First-principles data

Y2Mg3Cu (R-3m) by r2SCAN => Vzz(Y) -1.18 ×10²¹ V/m², EFG asymmetry parameter η at the Y site 0.00, Vzz(Mg) 0.72 ×10²¹ V/m², EFG asymmetry parameter η at the Mg site 0.17, absolute value of the nuclear quadrupole coupling constant of magnesium 3.47 MHz, highest NQR transition frequency for Mg 1.04 MHz
Sc6GeS3 (P21/m) by r2SCAN => Vzz(Ge) -6.40 ×10²¹ V/m², EFG asymmetry parameter η at the Ge site 0.45, absolute value of the nuclear quadrupole coupling constant of germanium 30.4 MHz, highest NQR transition frequency for Ge 4.98 MHz
MgZn2As2 (P-3m1) by r2SCAN => Vzz(Mg) 0.114 ×10²¹ V/m², EFG asymmetry parameter η at the Mg site 0.00, absolute value of the nuclear quadrupole coupling constant of magnesium 0.547 MHz, highest NQR transition frequency for Mg 0.164 MHz, Vzz(Zn) 0.57 ×10²¹ V/m², EFG asymmetry parameter η at the Zn site 0.00
K2BiHCl6 (P1) by r2SCAN+rVV10 => Vzz(Bi) -9.47 ×10²¹ V/m², EFG asymmetry parameter η at the Bi site 0.96, absolute value of the nuclear quadrupole coupling constant of bismuth 96.7 MHz, highest NQR transition frequency for Bi 14.8 MHz, Vzz(H) 0.71 ×10²¹ V/m², EFG asymmetry parameter η at the H site 0.03
Mg5Rh4Ag (P4/mmm) by r2SCAN => Vzz(Ag) -5.66 ×10²¹ V/m², EFG asymmetry parameter η at the Ag site 0.00
La2MgRh3Si4 (P-4m2) by r2SCAN => Vzz(La) 6.57 ×10²¹ V/m², EFG asymmetry parameter η at the La site 0.48, absolute value of the nuclear quadrupole coupling constant of lanthanum 32.7 MHz, highest NQR transition frequency for La 6.84 MHz, Vzz(Mg) 0.10 ×10²¹ V/m², EFG asymmetry parameter η at the Mg site 0.00
TaRu3 (Pm-3m) by r2SCAN => Vzz(Ta) 0.00 ×10²¹ V/m², Vzz(Ru) -0.16 ×10²¹ V/m², EFG asymmetry parameter η at the Ru site 0.00, absolute value of the nuclear quadrupole coupling constant of ruthenium 1.83 MHz, highest NQR transition frequency for Ru 0.550 MHz
Pd5Ge (C2/m) by r2SCAN => Vzz(Ge) -6.35 ×10²¹ V/m², EFG asymmetry parameter η at the Ge site 0.88, absolute value of the nuclear quadrupole coupling constant of germanium 30.1 MHz, highest NQR transition frequency for Ge 4.69 MHz
Ti2MnRh9 (P4/mmm) by r2SCAN => Vzz(Ti) -0.33 ×10²¹ V/m², EFG asymmetry parameter η at the Ti site 0.09, absolute value of the nuclear quadrupole coupling constant of titanium 1.98 MHz, highest NQR transition frequency for Ti 0.424 MHz, Vzz(Mn) 0.75 ×10²¹ V/m², EFG asymmetry parameter η at the Mn site 0.78
Mn3SnBr8 (R-3m) by r2SCAN+U+rVV10 => Vzz(Mn) -1.10 ×10²¹ V/m², EFG asymmetry parameter η at the Mn site 0.95, absolute value of the nuclear quadrupole coupling constant of manganese 8.76 MHz, highest NQR transition frequency for Mn 2.34 MHz, Vzz(Sn) 2.30 ×10²¹ V/m², EFG asymmetry parameter η at the Sn site 0.00
La4PdGa (C2/c) by r2SCAN => Vzz(Pd) 15.9 ×10²¹ V/m², EFG asymmetry parameter η at the Pd site 0.15, absolute value of the nuclear quadrupole coupling constant of palladium 253 MHz, highest NQR transition frequency for Pd 75.6 MHz, Vzz(Ga) 3.94 ×10²¹ V/m², EFG asymmetry parameter η at the Ga site 0.66
Cs4BiSbCl12 (I41/amd) by r2SCAN+rVV10 => Vzz(Cs) -2.84 ×10²¹ V/m², EFG asymmetry parameter η at the Cs site 0.00, absolute value of the nuclear quadrupole coupling constant of cesium 0.235 MHz, highest NQR transition frequency for Cs 0.050 MHz, Vzz(Bi) -1.53 ×10²¹ V/m², EFG asymmetry parameter η at the Bi site 0.00